First-principles data

| Compound | Symmetry | System | Method | Remark | Result |
|---|---|---|---|---|---|
| Cu9NiPt2 | P4/mmm, tetragonal | under +1.2% shear between [001] and [100] | GGA-PBEsol | doubtful | DOS near E_F (about ±0.4 eV) 0.485 states/eV per atom; stress in shear 1.089 GPa |
| Sr3NbRu2O9 | Cmmm | +2% biaxial strain in the (001) plane, other dimensions held | revPBE | - | DOS near E_F (about ±0.4 eV) 0.375 states/eV per atom; spin polarization around the Fermi energy -33.38 %; largest atomic spin magnetic moment 0.976 μ_B |
| MnSnN2 | C2/m | +2.4% biaxial strain in the (010) plane | GGA-PBE | - | DOS near E_F (about ±0.4 eV) 0.089 states/eV per atom; largest atomic spin magnetic moment 4.307 μ_B; ΔE vs. the undeformed cell 13.13 meV atom⁻¹; average in-plane stress (tensile positive) 7.379 GPa |
| Co6Nb7 μ phase | - | +2% biaxial strain parallel to (0001) | DFT-LDA | - | DOS near E_F (about ±0.4 eV) 1.072 states/eV per atom |